First-principles data

* GaAl [Aem2], (100) surface, 13.7 Å film: GGA-PBE average nearest-neighbor distance ⟨d_NN⟩ 2.574 Å, height difference between the highest and lowest nuclei in the film 11.66 Å, shortest interatomic distance 2.554 Å
* (010)-oriented CoPW surface [Pnma], 3.8 Å film: GGA-PBE average nearest-neighbor distance ⟨d_NN⟩ 2.305 Å, height difference between the highest and lowest nuclei in the film 2.245 Å, shortest interatomic distance 2.208 Å
* (11-20)-oriented AlGa2P2Sb surface [P3m1], 4.0 Å film: GGA-PBEsol average nearest-neighbor distance ⟨d_NN⟩ 2.347 Å, height difference between the highest and lowest nuclei in the film 3.052 Å, shortest interatomic distance 2.285 Å
* (0001)-oriented Al3Pt2 surface [P-3m1], 10.5 Å film: GGA-PBE average nearest-neighbor distance ⟨d_NN⟩ 2.561 Å, height difference between the highest and lowest nuclei in the film 8.747 Å, shortest interatomic distance 2.519 Å
* (001)-oriented NaCl-type barium selenide surface, 13.1 Å film: GGA-PBEsol average nearest-neighbor distance ⟨d_NN⟩ 3.230 Å, height difference between the highest and lowest nuclei in the film 9.799 Å, shortest interatomic distance 3.212 Å
* (100)-oriented ordered RuP0.5As0.5 surface [Pmn2_1], 6.4 Å film: GGA-PBEsol average nearest-neighbor distance ⟨d_NN⟩ 2.315 Å, height difference between the highest and lowest nuclei in the film 5.230 Å, shortest interatomic distance 2.216 Å
* (001)-oriented rock-salt titanium nitride surface, 6.4 Å film: GGA-PBE average nearest-neighbor distance ⟨d_NN⟩ 2.060 Å, height difference between the highest and lowest nuclei in the film 4.376 Å, shortest interatomic distance 1.990 Å
* (110)-oriented InN3ScY surface [I4mm], 4.7 Å film: r²SCAN average nearest-neighbor distance ⟨d_NN⟩ 2.220 Å, height difference between the highest and lowest nuclei in the film 2.456 Å, shortest interatomic distance 2.086 Å